Calculated properties

Calculations on F5 K2 Na1 O1 V1 (space group I4mm, no. 107) with r2SCAN yield a largest atom-resolved magnetic moment of 0.73 μ_B, a magnetic polarization J of 0.08 T and a min(E_non-FM) − EFM of 0.0 meV per magnetic atom. With r2SCAN, we obtain for Co2 Gd1 Lu1 O6 (space group Pmc2₁, no. 26) a largest atom-resolved magnetic moment of 6.84 μ_B, a magnetic polarization J of 0.80 T and a min(E_non-FM) − EFM of -1 meV per magnetic atom. With PBE, we obtain for Ba4 Fe3 Ge1 O12 (space group Im3̄, no. 204) a largest atom-resolved magnetic moment of 2.86 μ_B, a magnetic polarization J of 0.55 T, a magnitude of the spin polarization at the Fermi level of 100 % and a min(E_non-FM) − EFM of 40.1 meV per magnetic atom. With r2SCAN, we obtain for C3 Mn1 N3 Ni1 (space group C2/m, no. 12) a largest atom-resolved magnetic moment of 3.96 μ_B, a magnetic polarization J of 0.00 T and a min(E_non-FM) − EFM of -31 meV per magnetic atom. Calculations on Ca1 Mn1 O2 (space group R3̄m, no. 166) with r²SCAN+U yield a largest atom-resolved magnetic moment of 4.31 μ_B, a magnetic polarization J of 0.00 T and a min(E_non-FM) − EFM of -11 meV per magnetic atom. With r2SCAN, we obtain for Na2FeGeS4 (space group I-42m) a largest atom-resolved magnetic moment of 3.35 μ_B, a magnetic polarization J of 0.00 T and a min(E_non-FM) − EFM of -4 meV per magnetic atom. With r2SCAN, we obtain for Co2 Fe4 Ir1 Pt1 (space group P4/mmm, no. 123) a largest atom-resolved magnetic moment of 3.24 μ_B, a magnetic polarization J of 2.05 T, a magnitude of the spin polarization at the Fermi level of 68 % and a min(E_non-FM) − EFM of 137.7 meV per magnetic atom. Calculations on C1 Co1 La1 (space group P4₂/mmc, no. 131) with PBE yield a largest atom-resolved magnetic moment of 0.61 μ_B, a magnetic polarization J of 0.00 T, a magnitude of the spin polarization at the Fermi level of 0.0 % and a min(E_non-FM) − EFM of -9 meV per magnetic atom.